Task: estimate the r²SCAN result for the 119Sn Mössbauer spectrum of Ti6TaSn in #38.
Answer: Sn Mössbauer shift δ (w.r.t. CaSnO3 or SnO2) 1.51 mm/s, quadrupole splitting ΔE_Q of Sn 0.13 mm/s, electric field gradient (EFG) V_zz at tin nuclei -1.34 ×10²¹ V/m² and EFG asymmetry (Sn) 0.93

Q: What does r2SCAN+rVV10 give for the 119Sn Mössbauer spectrum of Rb2SnBrCl5 in #107?
A: The Sn Mössbauer shift δ (w.r.t. CaSnO3 or SnO2) is 0.72 mm/s, the quadrupole splitting ΔE_Q of Sn is 0.03 mm/s, the electric field gradient (EFG) V_zz at tin nuclei is -0.38 ×10²¹ V/m² and the EFG asymmetry (Sn) is 0.00.